DFT results

- orthorhombic Ru5Pt3 (space group Pmm2, no. 25), V_{Ru}[0] (site 1 of 5), 32-atom host supercell, Pt-rich regime: GGA-PBE formation enthalpy 1.74 eV
- orthorhombic MnCoF4 (space group Cmm2, no. 35), Mn_{Co}[0], 24-atom supercell, referenced to the pure elements: LAK (remark: doubtful: it includes the strain energy of another functional's geometry) formation enthalpy -1.45 eV
- B1 magnesium sulfide, Mg_{i}[0], 54-atom host supercell, Mg-rich regime: GGA-PBE formation enthalpy 4.91 eV
- trigonal NbW2MoS8 (space group P3m1, no. 156), V_{S}[0] (site 3 of 8), 36-atom supercell, referenced to the pure elements: PBE+rVV10L (remark: doubtful: it includes the strain energy of another functional's geometry) formation enthalpy 2.45 eV
- trigonal ordered Ti0.5Zr0.5SSe (space group P-3m1, no. 164), V_{Zr}[0], 24-atom supercell, referenced to the pure elements: MACE-MPA-0 (machine-learned potential) (remark: doubtful: it includes the strain energy of another functional's geometry) formation enthalpy 6.77 eV
- 2H-tungsten ditelluride, Li_{i}[0], 24-atom supercell, referenced to the pure elements: rev-vdW-DF2 formation enthalpy 0.08 eV
- triclinic RbAuIBr2 (space group P-1, no. 2), Au_{I}[0], 30-atom supercell, referenced to the pure elements: r²SCAN formation enthalpy 1.53 eV
- Li11Mg (space group P-6m2), neutral Li vacancy (site 3 of 6), 48-atom cell, Li-rich: GGA-PBEsol formation enthalpy 0.64 eV
- hexagonal SrAgAs (space group P63/mmc, no. 194), V_{Ag}[0], 24-atom supercell, referenced to the pure elements: r²SCAN formation enthalpy 0.41 eV
- orthorhombic ScNbB2 (space group Pmn21, no. 31), V_{Nb}[0], 32-atom supercell, referenced to the pure elements: r²SCAN formation enthalpy 4.42 eV
- rock-salt NbC (space group Fm-3m), neutral C vacancy, 32-atom cell, Nb-rich: GGA-PBE formation enthalpy -1.05 eV
- La2PdCuSb4 (space group P-4m2), neutral La-on-Pd antisite, 32-atom cell, from the pure elements: PET-OMAD-S (machine-learned potential) formation enthalpy 0.85 eV
- rhombohedral antimony, V_{Sb}[0], 32-atom supercell, referenced to the pure elements: GGA-PBEsol formation enthalpy 1.51 eV [lab value: Sb (rhombohedral, R-3m): vacancy formation energy 1.4 eV]
- Mo2AlC MAX phase (space group P63/mmc, no. 194), N_{i}[0], 32-atom supercell, referenced to the pure elements: GGA-PBE formation enthalpy -0.78 eV
- tetragonal lithium indium oxide (space group P4/nmm, no. 129), V_{In}[0], +1.5% biaxial strain in the (001) plane of the ordered structure, 32-atom supercell, referenced to the pure elements: PBE+D3(BJ) formation enthalpy 7.03 eV
- trigonal ordered Cd0.5Zn0.5S0.5Se0.5 (space group P3m1, no. 156), H_{i}[0], 36-atom supercell, referenced to the pure elements: PBE+D3(BJ) (remark: doubtful: it includes the strain energy of another functional's geometry) formation enthalpy 1.93 eV